First-principles data

Within SevenNet-0 (machine-learned potential), Ba3NbTi2O9 (space group P4/mmm, tetragonal) is found to have a volume of 13.6 Å³/atom.
Within PW91, Cr2WHfN4 (space group P3m1, trigonal) (remark: doubtful: it includes the strain energy of another functional's geometry) is found to have a formation energy of -0.82 eV/atom.